Computed values

rhombohedral GaS (space group R-3m, No. 166), beryllium incorporated on the sulfur sublattice, 1 out of 14 by LDA (remark: doubtful: it includes the strain energy of another functional's geometry) => ΔE_sub 4.18 eV
rhombohedral Ca3Pd2 (space group R-3, No. 148), hafnium incorporated on the calcium sublattice (14-fold site), 1 out of 18 by r²SCAN+SOC (remark: doubtful: it includes the strain energy of another functional's geometry) => ΔE_sub 0.28 eV
A15 Cr, substitutional ruthenium (12-fold site), 1 out of 32 by mBEEF => ΔE_sub -0.08 eV
triclinic Ga2HgSe3Te (space group P1, No. 1), lithium incorporated on the mercury sublattice, 1 out of 5 by SevenNet-0 (machine-learned potential) => ΔE_sub -1.47 eV
hexagonal O11SrTa4 (space group P6_322, No. 182), antimony incorporated on the tantalum sublattice (site 1 of 2), 1 out of 8 by r²SCAN+rVV10 => ΔE_sub 5.43 eV
hexagonal ordered Sn0.5Ge0.25Si0.25 (space group P-6m2, No. 187), antimony incorporated on the silicon sublattice, 1 out of 8 by WC (remark: doubtful: it includes the strain energy of another functional's geometry) => ΔE_sub 0.32 eV
4H-Ge, substitutional cadmium (site 2 of 2), 1 out of 72 by r²SCAN (remark: doubtful) => ΔE_sub 1.29 eV
Cu2ZnGeTe4 (space group I-42m), Ni substituting for Ge, 1 in 4 by r²SCAN (remark: doubtful) => ΔE_sub 0.48 eV
tetragonal Cu4In2MgTi (space group P4/mmm, No. 123), palladium incorporated on the copper sublattice, 1 out of 16 by HSE => ΔE_sub -1.35 eV
rhombohedral C5Hf4Zr2 (space group R-3m, No. 166), scandium incorporated on the hafnium sublattice (site 1 of 2), 1 out of 12 by r²SCAN (remark: doubtful) => ΔE_sub -0.28 eV
orthorhombic B2Co5Si (space group Fmmm, No. 69), iridium incorporated on the cobalt sublattice (3-fold site), 1 out of 20 by r²SCAN => ΔE_sub 0.06 eV
FeCo2Ga (space group Fm-3m), Sb substituting for Co, 1 in 16 by MACE-MPA-0 (machine-learned potential) => ΔE_sub 2.98 eV
cubic CoLa3Sn (space group Pm-3m, No. 221), copper incorporated on the cobalt sublattice, 1 out of 8 by HSE (remark: doubtful) => ΔE_sub 0.31 eV
chalcopyrite CuGaS2 (space group I-42d), Na substituting for Ga, 1 in 8 by PET-OMat-S (machine-learned potential) => ΔE_sub 0.81 eV
monoclinic IrO4Y (space group P2_1/c, No. 14), nitrogen incorporated on the oxygen sublattice (site 1 of 4), 1 out of 32 by GGA-PBEsol => ΔE_sub 3.80 eV
monoclinic ordered CdS0.75Se0.25 (space group C2/m, No. 12), bromine incorporated on the sulfur sublattice (site 2 of 2), 1 out of 12 by r²SCAN => ΔE_sub -0.20 eV
hexagonal ordered In0.75Ga0.25Se (space group P-6m2, No. 187), antimony incorporated on the selenium sublattice (site 1 of 4), 1 out of 24 by r²SCAN+D4 => ΔE_sub 1.64 eV
tetragonal Pb7S8Sn (space group I4/mmm, No. 139), antimony incorporated on the lead sublattice (site 1 of 2), 1 out of 14 by GGA-PBEsol (remark: doubtful) => ΔE_sub 1.13 eV
monoclinic ordered Ga0.25Al0.75Sb (space group Cc, No. 9), cadmium incorporated on the aluminum sublattice (site 1 of 3), 1 out of 12 by r²SCAN+SOC (remark: doubtful: it includes the strain energy of another functional's geometry) => ΔE_sub 0.79 eV
tetragonal BaRh4Si4 (space group I4/m, No. 87), arsenic incorporated on the silicon sublattice, 1 out of 12 by GGA-PBEsol => ΔE_sub 0.72 eV
cubic Ga2In6O8Pt (space group Fm-3m, No. 225), thallium incorporated on the indium sublattice, 1 out of 12 by GGA-PBEsol => ΔE_sub 1.28 eV
monoclinic Sn2Ti5 (space group C2/m, No. 12), niobium incorporated on the titanium sublattice (site 1 of 3), 1 out of 20 by r²SCAN => ΔE_sub 0.34 eV
tetragonal HfNiSi2 (space group P4/nmm, No. 129), zinc incorporated on the nickel sublattice, 1 out of 8 by LDA (remark: doubtful: it includes the strain energy of another functional's geometry) => ΔE_sub 1.01 eV
Y2NO (space group R-3m), As substituting for N, 1 in 7 by r²SCAN => ΔE_sub 3.10 eV
tetragonal CGe4Si (space group I-4m2, No. 119), antimony incorporated on the germanium sublattice (next to 2 C and 2 Ge), 1 out of 20 by PBEsol+D3(BJ) (remark: doubtful: it includes the strain energy of another functional's geometry) => ΔE_sub 0.72 eV
Ag2CdGeS4 (space group Pmn21), Mo substituting for Ag, 1 in 8 by GGA-PBEsol => ΔE_sub 2.12 eV
trigonal BiLa3Se2 (space group P-3m1, No. 164), sulfur incorporated on the selenium sublattice, 1 out of 8 by WC (remark: doubtful: it includes the strain energy of another functional's geometry) => ΔE_sub -0.49 eV
trigonal BiSb5Se2Te7 (space group P3m1, No. 156), phosphorus incorporated on the selenium sublattice (3-fold site), 1 out of 6 by r²SCAN+D3(BJ) (remark: doubtful) => ΔE_sub 1.20 eV
In2GaAlN4 (space group P-42m), Pb substituting for Ga, 1 in 4 by optB86b-vdW (remark: doubtful: it includes the strain energy of another functional's geometry) => ΔE_sub 3.06 eV
hexagonal AuNa2Sn3 (space group P6_3/mmc, No. 194), cadmium incorporated on the sodium sublattice (6-fold site), 1 out of 8 by LDA (remark: doubtful: it includes the strain energy of another functional's geometry) => ΔE_sub 1.08 eV
orthorhombic Ca5Ge3O (space group Fmmm, No. 69), indium incorporated on the germanium sublattice (site 3 of 3), 1 out of 12 by GGA-PBEsol => ΔE_sub 0.60 eV
chalcopyrite AgInS2, gold incorporated on the indium sublattice, 1 out of 8 by PET-OMat-S (machine-learned potential) => ΔE_sub 2.60 eV